DFT results

Calculations on fluorine replacing oxygen paired with fluorine replacing oxygen (FO–FO) in theta-Al2O3 (charge -1, spin 1/2, on the O site with 3 Al at a mean 1.83 Å and the O site with 3 Al at a mean 1.79 Å, about C1 symmetry, nucleus: O with 3 Al at 1.79 to 1.84 Å, 3.36 Å from the atom with the most spin) with hybrid DFT (HSE06) yield a net p-electron spin within the atom's projector augmented-wave sphere of 0.017 electrons. With hybrid DFT (HSE06), we obtain for nitrogen replacing oxygen paired with hafnium replacing germanium (NO–HfGe) in alpha-quartz GeO2 (P3121) (charge +1, spin 1, about C1 symmetry, nucleus: N with 1 Ge at 1.90 Å and 1 Hf at 2.35 Å, part of the defect and with the most spin) a net p-electron spin within the atom's projector augmented-wave sphere of 1.203 electrons.